Calculated properties

r2SCAN+rVV10 predicts that the (010) surface of In2WO4 (P212121) (remark: perhaps lowered by a distortion) has a surface formation energy of 0.38 J/m2. r²SCAN predicts that the (118) surface of Mg4Cd4Se3S5 (P-4m2) has a surface formation energy of 0.51 J/m2. r²SCAN gives a (112)-oriented chalcopyrite BeGeN₂ surface (remark: may be polar) a surface formation energy of 3.16 J/m2. PBEsol gives a (110)-oriented tetragonal RhAl₂ surface (I4/mmm) a surface formation energy of 1.26 J/m2. r²SCAN gives a (001)-oriented tetragonal Mn₂FeRh₄Sb surface (P4/mmm) a surface formation energy of 2.05 J/m2. r²SCAN predicts that a (011̄2)-oriented rhombohedral AgAu₅ surface (R32) has a surface formation energy of 1.04 J/m2. r2SCAN+U+rVV10 gives a (101̄1)-oriented hexagonal AgCoO₂ surface (P6₃/mmc) (treated as non-magnetic) (remark: may be polar) a surface formation energy of 1.80 J/m2. r²SCAN gives a (100)-oriented tetragonal FeNbO₄ surface (I4₁md) a surface formation energy of 0.62 J/m2. r2SCAN+U+rVV10 gives a (310)-oriented monoclinic CuSe₂O₅ surface (C2/c) a surface formation energy of 0.36 J/m2. r²SCAN predicts that a (001)-oriented tetragonal Ba₂ZnHfSnO₃ surface (P4/nmm) has a surface formation energy of 0.50 J/m2. r²SCAN gives a (100)-oriented tetragonal CaLaBiO₂F₄ surface (I4mm) a surface formation energy of 0.72 J/m2. r²SCAN gives the (101) surface of Na3VO4 (P-1) a surface formation energy of 0.41 J/m2. r²SCAN predicts that a (105)-oriented tetragonal Sr₂Cu₂ZnO₂Te₂ surface (I4/mmm) has a surface formation energy of 0.52 J/m2. r²SCAN gives the (11-1) surface of Sr2La2Mg2TaSbO12 (P21) (remark: may be polar) a surface formation energy of 1.52 J/m2. r²SCAN gives the (101) surface of LiZnAlS3 (P21) a surface formation energy of 0.39 J/m2. r2SCAN+rVV10 gives the (110) surface of In4Sb3Se (I-42m) a surface formation energy of 0.51 J/m2. r²SCAN gives the (101) surface of ZrNiSb (Pnma) (no spin) a surface formation energy of 1.20 J/m2. r2SCAN+rVV10 predicts that a (011)-oriented orthorhombic LaI₂Cl surface (Cmcm) has a surface formation energy of 0.15 J/m2. r²SCAN predicts that a (001)-oriented monoclinic MoB₂ surface (C2/m) has a surface formation energy of 1.08 J/m2. r2SCAN+rVV10 gives a (101̄)-oriented monoclinic Cs₄Pr₆OsI₁₃ surface (C2/m) a surface formation energy of 0.23 J/m2. r2SCAN+rVV10 gives the (111) facet of uzonite (As₄S₅) a surface formation energy of 0.19 J/m2. r2SCAN+rVV10 gives a (101̄)-oriented monoclinic AsS₂ surface (P2₁) a surface formation energy of 0.21 J/m2. r²SCAN predicts that a (010)-oriented monoclinic La₂AlRuO₆ surface (P2₁/c) has a surface formation energy of 1.49 J/m2. r²SCAN predicts that the (210) surface of LiTb4Ni (P4/mcc) (remark: perhaps lowered by a distortion) has a surface formation energy of 0.78 J/m2. r²SCAN gives a (101)-oriented monoclinic Y₆Hf₁₂Ga₄N₉ surface (C2/m) a surface formation energy of 1.99 J/m2. r²SCAN gives a (101̄)-oriented monoclinic LuZrCo₂Si₂ surface (P2₁/m) a surface formation energy of 1.70 J/m2. r2SCAN+rVV10 gives a (101̄1)-oriented rhombohedral RbDyS₂ surface (R3̄m) a surface formation energy of 0.70 J/m2. r2SCAN+rVV10 predicts that the (120) surface of PbCdBr4 (P212121) has a surface formation energy of 0.25 J/m2. r²SCAN predicts that a (101)-oriented monoclinic AgPd₇O₁₂ surface (P2/m) has a surface formation energy of 1.34 J/m2. r2SCAN+rVV10 gives a (112̄2)-oriented hexagonal LaSi₂ surface (P6/mmm) a surface formation energy of 0.94 J/m2. r²SCAN predicts that a (21̄0)-oriented triclinic Zn₁₂Sn₅Si₇N₂₄ surface (P1) (remark: may be polar) has a surface formation energy of 1.79 J/m2. r²SCAN gives the (10-13) surface of Sc2GaTe (P63/mmc) a surface formation energy of 0.99 J/m2.